## bare monoclinic-phase HfO2 (-111) substrate, surface Hf atom (bonded to 6 O, and to N of the adsorbate; 0.8 Å below the adsorbate-free surface's top heavy atom) beside intact adsorbed SiH3(NiPr2), adsorbed at an areal density of 0.76/nm²
HSE06 ΔSCF on r2SCAN+rVV10 geometries results
remark: its lab check passed, but had no case like this; at best metastable, as a reacted form is lower; less sure for a transition metal in a compound
core-level Hf 4f7/2 binding-energy shift (relative to the substrate's own line): -0.01 eV